First-principles data

1. Sn3CrBa4O12 (Im-3m, No. 229): r²SCAN+U shifted to the HSE06 gap absorption coefficient at 589 nm from direct transitions 0.00 per μm, photovoltaic efficiency limit of a 0.5 μm film from direct optical transitions 8.0 %